Calculated properties

alpha-magnesium pyrophosphate
functional: r²SCAN
bulk modulus: 119 GPa

LiNi8Ga3O16 (Pm)
functional: r2SCAN+U
largest atomic moment: 1.79 μB
magnetisation: 0.26 T
size of the spin polarisation at Fermi level: 100 %
lead of parallel spins over the best other order: -34 meV per magnetic atom

GaLiO8RbSbTe (P-4)
functional: GGA-PBEsol
net moment: 0.00 μB per atom

Al2AsBiO6 (P-1)
functional: r2SCAN0
net moment: 0.00 μB per atom

B6Hf4In2N2PbTi3 (P3m1), face: (1 1 0)
functional: r2SCAN, with faces that a learned potential relaxed and DFT didn't
formation energy of a 5 nm particle, from slabs that a learned potential relaxed and DFT didn't: -0.842 eV per atom

CuGaGe2N4 (I-4)
functional: a fit to the RPA's screening (on r2SCAN's bands)
inverse range of the screening: 1.42 Å⁻¹

Co5Na2O10 (P-1)
functional: r2SCAN+U+rVV10
volume: 11.0 Å³ per atom

CuNi (R-3m)
functional: r²SCAN
volume: 10.9 Å³ per atom

ordered V3Ni2Ge0.25Si0.75 (R-3m)
functional: r²SCAN
mean energy of a set of vacancies: 2.13 eV

Fe2Pd7 (P-31m), (0001) surface
functional: r²SCAN
work function: 4.85 eV

IrLaNi(110) surface (Imma), no spin
functional: r²SCAN
surface energy: 1.33 J/m²

Ag27Al4Ir(111) surface (Pm-3m)
functional: r²SCAN
adsorption energy of whole H2O in r2SCAN: -0.36 eV

C2TaV (I41/amd), interstitial H atom
functional: r²SCAN
binding energy of one added H atom: -1.45 eV
volume that one added H atom takes up: 3.8 Å³
change of the cell's net moment with one H atom added: 0.05 μB

Ni8H7 (Fm-3m), (111) surface
functional: RPBE
adsorption energy of H by RPBE: -0.49 eV

Cu8GdMg3Se12Si3Te4V (Pm)
functional: HSE
calculated band gap: 1.03 eV

La2GaIrO6 (P21/c)
functional: HSE
calculated band gap: 3.11 eV

ScSrZn3 (R-3m)
functional: r2SCAN+rVV10
net moment: 0.00 μB per atom

lanthanum (C2/m)
functional: r2SCAN+rVV10
remark: the magnetic order is undecided
net moment: 0.00 μB per atom

Re7Os (Fm-3m), dilute Cu solute
functional: r²SCAN
heat of solution of Cu: 0.36 eV
heat of solution of Cu at saturation: 0.36 eV
change of volume by one atom of Cu: -1.7 Å³
excess of the heat at saturation over that from the element: 0.00 eV

CsLa2NaSb8Th5 (P3m1)
functional: r2SCAN+rVV10
density: 7.22 g/cm³
energy above competing phases: 35 meV/atom
cohesive energy: 4.88 eV/atom
states at Fermi level: 0.42 per eV per atom

Br6HfMg (P-31c)
functional: r2SCAN+rVV10
volume: 29.6 Å³ per atom

Cs2RaO2 (R-3m)
functional: r2SCAN+rVV10
energy of formation: -1.75 eV per atom

HgI6Mg2 (P-1)
functional: HSE
net moment: 0.00 μB per atom

Bi7Li6Te14 (R-3)
functional: r2SCAN+rVV10
shear modulus: 18 GPa
Young's modulus: 45 GPa

BaFHgP (P4/nmm)
functional: r2SCAN+rVV10
energy of formation: -1.89 eV per atom

Hf2KN3 (I4/mmm)
functional: GGA-PBEsol
bulk modulus: 159 GPa

BaO6TeTi (P312), O vacancy
functional: the study of a defect in HSE06 (with r2SCAN's lattice and size correction)
defect's donor level by HSE06, below the conduction-band bottom: 1.83 eV
distance of the anion vacancy's deepest level from a band edge, by HSE06: 1.83 eV

thorium oxycarbonate (Pmma)
functional: r2SCAN+rVV10
energy of formation: -2.73 eV per atom

CuO4V (Imma)
functional: r²SCAN
bulk modulus: 92 GPa

CaHf2N4Sc (R-3m)
functional: r²SCAN
net moment: 0.00 μB per atom

Nb2Mo3S8Cl2 (R3m)
functional: HSE06+D3
energy of formation: -1.12 eV per atom

CsTiV2W8Si22N44 (Pm), (010) surface
functional: r²SCAN
work function: 3.30 eV